First-principles data

compound & symmetry & system & theory & remark & result \\
\hline
a-SiO$_2$ with 4.1 OH/nm² & - & etch step (*O)3Si(OH) + HF(g) → (*O)3SiF + H2O(g) (HF replacing OH), Si site, starting Si-O bonds (Å): 1.60, 1.63, 1.64, 1.64, cell 1.45 nm² & transition-state theory on ωB97M-V//r2SCAN+rVV10 with a CCSD(T) cluster correction & r2SCAN+rVV10 missed its lab check on barriers; one patch of a glass that a learned potential made; one site of one small amorphous model; the surface is metastable, as it has a lower form & common logarithm of the reaction frequency per free site in s⁻¹ at 25 °C, gas supplied at 1 Torr -13.1; common logarithm of the reaction frequency per free site in s⁻¹ at 250 °C, gas supplied at 1 Torr -6.4; common logarithm of the reaction frequency per free site in s⁻¹ at 600 °C, gas supplied at 1 Torr -2.9; lg(k/s⁻¹) at 25 °C, reactant already adsorbed -10.1; lg(k/s⁻¹) at 250 °C, reactant already adsorbed -0.5; lg(k/s⁻¹) at 600 °C, reactant already adsorbed 4.7 \\
gas-phase reaction SiI3OC(CH3)(CHC(CH3)(O)) → CH3CCC(CH3)O + SiI3OH & - & - & PBE0-D3(BJ) & not checked against measurements & ΔH$_{rxn}$ at 298 K 166.3 kJ/mol; ΔS at 298 K and 1 bar 229 J/(mol K) \\
m-HfO$_2$ & - & strontium substitutional on hafnium next to a carbon substitutional on oxygen, charge +2, at a 3-fold site of O, C1 symmetry, local vibrational mode: the 2nd highest of 3, mainly a stretch of O-C & RPBE at r2SCAN's lattice & its lab check passed, but had no case like this & harmonic vibrational frequency 1055 cm^-1 \\
splitting of chemisorbed Ni(CH$_2$CHCH) into a nickel adatom and adsorbed CH$_2$CHCH on NiSi(111) with a mixed nickel/silicon termination & - & - & harmonic transition-state theory on r2SCAN+rVV10//rev-vdW-DF2 & the same calculation in rev-vdW-DF2 missed its lab check on barriers; the saddle has no imaginary mode on a rigid slab & log10(k$_1$/s⁻¹), forward step, T = 200 °C 6.4; log10(k$_1$/s⁻¹), forward step, T = 300 °C 7.5; log10(k$_1$/s⁻¹), forward step, T = 400 °C 8.3; log10 of the backward rate constant in site⁻¹ s⁻¹ at 300 °C and unit coverages 6.6 \\
wurtzite GaN & P63mc & Ga on N's site, net spin 1 μB at charge -1 and 0 μB at charge -2 & DD-r2SCAN & - & E(-/2-) - E$_{VBM}$ 3.41 eV; E$_{CBM}$ - E(-/2-) 0.28 eV \\
the aqueous cleavage of the Ge-Ge bond of GeH(GeH3)(OH)-GeH3 (a cluster model of germanium) by HF & - & 3 further explicit waters, etchant at 1 mol/L, an alternative to the lowest path found, direct path with no adduct & r2SCAN-D4/SMD//B3LYP-D4 & this method missed its lab check; ωB97M-V's barriers for Ge and SiGe are far above those from measured etch rates & Gibbs free energy barrier at 25 °C (largest rise from the reactants or any preceding minimum) 133.4 kJ/mol \\
amorphous InGaZnO$_4$ with a low mass density of 5.53 g cm⁻³ & - & O atom (bonded to 2 In and 1 Zn; 2.88 Å from the defect) at interstitial H (charge +1; as a hydroxyl; nearest metals Zn at 2.5 Å, Zn at 2.5 Å, In at 2.8 Å, Zn at 3.4 Å and In at 3.5 Å) & r²SCAN & such values missed their lab check; a learned potential made the glass & nuclear quadrupole coupling constant C_Q of ¹⁷O 4.96 MHz; η (EFG) 0.41 \\
CdS & #186 & I3 (T2) stacking fault on (0001) & r²SCAN & not checked against measurements & fault energy per unit area 12.1 mJ/m²; unrelaxed fault energy 12.2 mJ/m² \\